Calculations on the (100) surface of tetragonal SrVCoP2 [I-4m2, No. 119] (7.6 Å film) with vdW-DF-cx yield an average DOS within approximately ±0.2 eV of the Fermi level of 0.656 states/eV per atom, a spin polarization around the Fermi energy of 29.94 % and a maximum local spin moment of 1.229 Bohr magnetons.